formula & symmetry & system & method & result \\
\hline
GeSi$_8$C$_3$ & Cm, monoclinic & neutral antisite Ge on the C sublattice (GeC) (site 1 of 3), 36-atom cell, μ$_i$ = μ$_i$(pure element) & GGA-PBE & defect formation enthalpy ΔH$_f$ 0.1 eV \\
CuO (101) surface & P4$_2$/mmc, tetragonal & 5.0 Å thin film & r²SCAN & calculated energy band gap 0.0 eV \\